Calculated properties

## beta-Si3N4, vacancy-titanium pair (V_{N}–Ti_{Si}), charge 0, spin 1/2, on the N site with 3 Si at a mean 1.73 Å, about Cs symmetry, nucleus: N with 3 Si at 1.73 to 1.75 Å, 3.51 Å from the atom with the most spin, mean of 2 alike
r2SCAN on HSE06 geometries results
remark: in a test radical the isotropic part was over 25% off the all-electron value
isotropic ¹⁴N hyperfine coupling a: 6.83 MHz
axial ¹⁴N hyperfine coupling b (A∥ = a + 2b): 1.23 MHz

## wurtzite GaN, vacancy-aluminum pair (V_{Ga}–Al_{Ga}), charge -2, spin 1/2, about C1 symmetry, nucleus: N with 4 Ga at 1.94 to 1.96 Å, 2.97 Å from the atom with the most spin
r2SCAN on HSE06 geometries results
remark: in a test radical the isotropic part was over 25% off the all-electron value
isotropic ¹⁴N hyperfine coupling a: 5.28 MHz
axial ¹⁴N hyperfine coupling b (A∥ = a + 2b): 2.21 MHz

## wurtzite AlN in No. 186, substitutional arsenic on the aluminum site, charge +1, spin 1/2, about Cs symmetry, nucleus: N with 1 As at 1.92 Å and 3 Al at 1.93 to 1.95 Å, 3.19 Å from the atom with the most spin
HSE06 results
remark: this charge is never the stable one
isotropic ¹⁴N hyperfine coupling a: 30.9 MHz
axial ¹⁴N hyperfine coupling b (A∥ = a + 2b): 4.19 MHz
quadrupole coupling eQVzz/h of ¹⁴N: 2.63 MHz
field-gradient asymmetry η: 0.05
net spin on the atom (in its Voronoi cell): 0.080 electrons
net s spin on the atom (in its PAW sphere): 0.010 electrons

## sinoite (Si2N2O), hydrogen-vacancy pair (H_{i}–V_{N}), charge -1, spin 1/2, about C1 symmetry, nucleus: N with 3 Si at 1.71 to 1.81 Å, 1.81 Å from the atom with the most spin
DD-PBE0 on HSE06 geometries results
remark: this charge is never the stable one
isotropic ¹⁴N hyperfine coupling a: 38.5 MHz
axial ¹⁴N hyperfine coupling b (A∥ = a + 2b): 2.27 MHz
quadrupole coupling eQVzz/h of ¹⁴N: -2.25 MHz
net spin on the atom (in its Voronoi cell): 0.060 electrons